Calculated properties

r2SCAN gives the La-Zn-Al compound LaZnAl3 in I-4m2 an interband imaginary permittivity ε″ at 0.5 eV of 65, an interband imaginary permittivity ε″ at 0.75 eV of 39, an interband imaginary permittivity ε″ at 1 eV of 40, an interband imaginary permittivity ε″ at 1.25 eV of 39, an interband imaginary permittivity ε″ at 1.5 eV of 30 and an interband imaginary permittivity ε″ at 2 eV of 27.